First-principles data

TlAl$_{2}$AsO$_{6}$ (space group P312, no. 149)
functional: r2SCAN
enthalpy of formation: -2.23 eV atom⁻¹

Sc2Pt5In4 (space group P3m1)
functional: r2SCAN
enthalpy of formation: -0.89 eV atom⁻¹

VIr$_{2}$ (space group Immm, no. 71)
functional: PBE
enthalpy of formation: -0.37 eV atom⁻¹

CsAlI$_{4}$ (space group I4$_{1}$/a, no. 88)
functional: HSEsol
enthalpy of formation: -1.12 eV atom⁻¹